DFT results

Task: estimate the HSE06 ΔSCF on r²SCAN geometries result for F on O's site next to Mg on Al's site in rhombohedral LaAlO3 (R-3c) (charge 0, atom: O with 1 Al at 1.85 Å, 1 Mg at 1.99 Å and 4 La at 2.46 to 2.91 Å, 2.0 Å from the defect) (remark: such values missed their lab check).
Answer: core-level O 1s binding-energy shift (relative to the perfect crystal) -0.35 eV

Q: What does HSE06 ΔSCF give for an O atom (bonded to 1 Zn at 1.99 Å and 2 In at 2.04 Å; 3.5 Å from the defect's centre; 1.2 Å into the amorphous InGaZnO4 from the interface) at an O vacancy with added H (charge +1; 1.3 Å into the amorphous SiO2 from the interface) in a stack of amorphous SiO2 on amorphous InGaZnO4 (remark: atoms' shifts narrowly missed their lab check; one small model of the interface; includes a wider rearrangement of the stack; atoms move off their sites; the passivant doesn't stay bonded at the defect; a lower structure may be missing)?
A: The core-level O 1s binding-energy shift (relative to the same atom without the defect) is 0.06 eV.

Task: estimate the LAK ΔSCF on r²SCAN geometries result for an O atom (neighbours Zn at 1.92 Å (which has 4 O), Zn at 1.96 Å (3 O), Zn at 1.98 Å (3 O), In at 2.20 Å (5 O); 2.82 Å from the defect) at an O vacancy holding two H (charge 0; as two H on metals; the missing O was bonded to 1 Ga and 2 Zn; nearest metals Ga at 1.9 Å, Zn at 1.9 Å, Zn at 2.1 Å, Zn at 3.1 Å and Ga at 3.3 Å) in amorphous In-Ga-Zn oxide (In:Ga:Zn = 1:1:2) (remark: not checked against measurements; a learned potential made the glass).
Answer: core-level O 1s binding-energy shift (relative to its element's mean in the defect-free film) 0.14 eV

Task: estimate the HSE06 ΔSCF on r²SCAN geometries result for an O atom (of a hydroxyl; neighbours In at 2.19 Å (which has 5 O), In at 2.27 Å (6 O), In at 2.29 Å (6 O); H at 0.987 Å; 0.99 Å from the defect) at interstitial H (charge +1; as a hydroxyl; nearest metals In at 2.6 Å, In at 2.7 Å, In at 2.8 Å, Zn at 3.0 Å and In at 3.1 Å) in non-crystalline In-Zn oxide of metal composition In:Zn = 1:1 (remark: a learned potential made the glass; without the cell's charged background, about 0.2 eV higher per unit of positive charge).
Answer: core-level O 1s binding-energy shift (relative to its element's mean in the defect-free film) 1.54 eV

Q: What does LAK ΔSCF on r²SCAN geometries give for an O atom (of a hydroxyl; neighbours Ga at 2.06 Å (which has 6 O), Zn at 2.07 Å (4 O), Ga at 2.25 Å (5 O); H at 0.971 Å; 0.97 Å from the defect) at interstitial H (charge +1; as a hydroxyl; nearest metals Ga at 2.3 Å, Zn at 2.3 Å, Ga at 2.6 Å, Ga at 2.7 Å and Ga at 2.8 Å) in non-crystalline Ga-Zn oxide of metal composition Ga:Zn = 5:1 (remark: a learned potential made the glass; includes a lasting rearrangement of the glass; without the cell's charged background, about 0.2 eV higher per unit of positive charge)?
A: The core-level O 1s binding-energy shift (relative to its element's mean in the defect-free film) is 1.26 eV.

Task: estimate the r²SCAN ΔSCF on HSE06 geometries result for an O atom (bonded to 1 H at 0.97 Å, 1 Ga at 1.94 Å, 1 Zn at 2.06 Å and 1 In at 2.29 Å; bonded to the added H; 5.5 Å into the amorphous InGaZnO4 from the interface) at an O vacancy with added 2 H (charge +2; 5.1 Å into the amorphous InGaZnO4 from the interface) in a stack of amorphous HfO2/amorphous InGaZnO4 heterostructure (remark: atoms' shifts narrowly missed their lab check; one small model of the interface; includes a wider rearrangement of the stack; the passivant doesn't stay bonded at the defect).
Answer: core-level O 1s binding-energy shift (relative to the mean line inside the amorphous InGaZnO4 without the defect) 2.46 eV

Task: estimate the r²SCAN ΔSCF on r²SCAN+rVV10 geometries result for an O atom (in C4H11O3Si; bonded to C and Si; accepting an H bond from O) of the adsorbed product of the step O-Si(OEt)3* + H2O → O-Si(OH)(OEt)2* + EtOH (earlier: Si(OEt)4 binds at O-H and loses OEt as EtOH) on a-InGaZnO4 with OH coverage of 6.9 nm⁻² (surface concentration Γ = 0.86 nm⁻²) (remark: not checked against measurements; one small patch, and a learned potential made the glass; the surface is metastable, as it has a lower form; the product may have lower forms).
Answer: core-level O 1s binding-energy shift (relative to O bonded to C and Si in gaseous Si(OEt)4) -0.81 eV, initial-state part of the O 1s shift (relative to O bonded to C and Si in gaseous Si(OEt)4) 0.02 eV and final-state (screening) part of the O 1s shift (relative to O bonded to C and Si in gaseous Si(OEt)4) -0.83 eV

Task: estimate the HSE06 ΔSCF on r²SCAN+rVV10 geometries result for an O atom (in O2; bonded to O, and to Ge of the surface; one of 2 alike) of reacted O3 (split into O (on Ge) and O2 (on Ge)) on Ge(100)-(2×1):H,OH with one of each on every dimer and all OH along the same edge of the row (surface concentration Γ = 0.78 nm⁻²) (remark: not checked against measurements; other products may be lower; less sure, as electrons probably drifted into a level that the hole pulls down).
Answer: core-level O 1s binding-energy shift (relative to O bonded to O in gaseous O3) -5.48 eV